The (011) surface of BaCa2Ru2O7 (Cmc21) was studied in r²SCAN, where its E$_{surf}$ equals 1.1 J/m².
Within r2SCAN+rVV10, the (0001) surface of PdTeSe (P3m1) is found to have an E$_{surf}$ of 0.4 J/m².
Within r2SCAN+rVV10, the trigonal Mg$_2$Ca$_7$Sb$_2$Te$_6$(0001) surface (P-3m1) is found to have an E$_{surf}$ of 0.7 J/m².
The (111) surface of SrAg2V4O12 (P4/nbm) was studied in r²SCAN, where its E$_{surf}$ equals 0.5 J/m².
The (111) surface of Mg34SiTe36 (Pm) was studied in r2SCAN+rVV10, where its E$_{surf}$ equals 0.5 J/m².
the tetragonal SnIr$_2$Ti$_2$Te(112) surface (I-42d) was studied in r²SCAN (remark: may be polar), where its E$_{surf}$ equals 1.6 J/m².
Within r2SCAN+rVV10, the (010) facet of orthorhombic BaNiO2 (Pnma, no. 62) (ISPIN = 1) is found to have an E$_{surf}$ of 0.9 J/m².
the tetragonal La$_2$Si(211) surface (I4/mcm) was studied in r²SCAN, where its E$_{surf}$ equals 0.8 J/m².
The (001) surface of K4Nb6O13 (I4/mmm) was studied in r²SCAN, where its E$_{surf}$ equals 0.2 J/m².
Within r2SCAN+rVV10, the hexagonal AcBr$_3$(10-10) surface (P6$_3$/m) is found to have an E$_{surf}$ of 0.2 J/m².
Within r2SCAN+rVV10, the (110) surface of HgZnSe2 (I-42d) is found to have an E$_{surf}$ of 0.4 J/m².
the monoclinic ZnTeO$_4$(010) surface (P2/c) was studied in r²SCAN, where its E$_{surf}$ equals 0.7 J/m².
Within r²SCAN, the (031) surface of Mo3Ge2Si4 (Immm) is found to have an E$_{surf}$ of 2.1 J/m².
Within r²SCAN, the tetragonal Al$_3$AgK(112) surface (I4mm) is found to have an E$_{surf}$ of 0.7 J/m².
the rhombohedral Re$_5$WZr$_3$(10-17) surface (R-3m) was studied in r²SCAN, where its E$_{surf}$ equals 3.0 J/m².
the orthorhombic Co$_9$Ge$_2$Si(112) surface (Immm) was studied in r²SCAN, where its E$_{surf}$ equals 2.0 J/m².
Within r2SCAN+rVV10, the (20-1) surface of CsW2ReTe3 (P21/m) is found to have an E$_{surf}$ of 0.3 J/m².
Within r2SCAN+rVV10, the tetragonal Al$_2$Mg$_5$Te$_8$(112) surface (I-4m2) is found to have an E$_{surf}$ of 0.4 J/m².
Within r²SCAN, the (001) surface of Li8Th3ZrTe12 (P2) (remark: may be polar) is found to have an E$_{surf}$ of 0.7 J/m².
Within r²SCAN, the trigonal PbTlHf$_5$B$_8$(0001) surface (P3m1) is found to have an E$_{surf}$ of 0.3 J/m².
the monoclinic RuNiSbTe$_3$(010) surface (P2$_1$) was studied in r²SCAN, where its E$_{surf}$ equals 0.6 J/m².
Within r²SCAN, the (11-2) surface of Ta35WN18 (Cm) is found to have an E$_{surf}$ of 3.1 J/m².
the cubic Bi$_4$HfBa$_4$(100) surface (P-43n) was studied in r2SCAN+rVV10, where its E$_{surf}$ equals 0.7 J/m².
The (123) surface of LiCuBeSnS4 (I-4) was studied in r²SCAN (remark: may be polar), where its E$_{surf}$ equals 0.6 J/m².